Calculated properties

| formula | case | theory | remark | solution energy (taking up bixbyite Y2O3 and H2O and giving off monoclinic HfO2) [eV per Y] | change on doping in the vacuum-level step (face near the dopants minus far face) [eV] |
|---|---|---|---|---|---|
| T-phase (P42/nmc) HfO₂ (101) film with 6 layers of metal ions and vacuum on both sides | indexed on a 3.6 × 3.6 × 5.2 Å cell, bare, doped with 1 Y for Hf and 1 interstitial H per 45 Å² cell, dopants in the second cation layer | PBEsol on r2SCAN+rVV10 geometries | not checked against measurements; the doped film is only metastable | -0.318 | 0.47 |